Simulation summary

MnFeCoNi (space group P3m1) by PBEsol => direction-averaged ρλ 5.854 10⁻¹⁶ Ω m², (ρλ)_ab 5.253 10⁻¹⁶ Ω m², c-axis resistivity–mean free path product 7.590 10⁻¹⁶ Ω m²
tetragonal CoNi2Cu2 (space group I4/mmm) by PBE => direction-averaged ρλ 7.330 10⁻¹⁶ Ω m², (ρλ)_ab 6.449 10⁻¹⁶ Ω m², c-axis resistivity–mean free path product 10.09 10⁻¹⁶ Ω m²
L12 TiPd3 by PBE => direction-averaged ρλ 31.49 10⁻¹⁶ Ω m², ν (Hill average) 0.287, longitudinal wave velocity of the polycrystalline aggregate 5.445 km/s, S-wave velocity of the polycrystalline material 2.974 km/s, θD from the mean sound velocity 399.5 K
LaCo2As2 (space group I4/mmm) by PBE => direction-averaged ρλ 14.19 10⁻¹⁶ Ω m², (ρλ)_ab 17.06 10⁻¹⁶ Ω m², c-axis resistivity–mean free path product 10.62 10⁻¹⁶ Ω m²
WC-type CrC by PBEsol => direction-averaged ρλ 12.62 10⁻¹⁶ Ω m², (ρλ)_ab 15.02 10⁻¹⁶ Ω m², c-axis resistivity–mean free path product 9.570 10⁻¹⁶ Ω m², ν (Hill average) 0.212, longitudinal wave velocity of the polycrystalline aggregate 10.47 km/s, S-wave velocity of the polycrystalline material 6.328 km/s
tetragonal Hf2CrCN2 (space group I4/mmm), using the Hf2TiCN2 cell parameters by PBEsol => direction-averaged ρλ 12.43 10⁻¹⁶ Ω m², (ρλ)_ab 10.05 10⁻¹⁶ Ω m², c-axis resistivity–mean free path product 23.59 10⁻¹⁶ Ω m²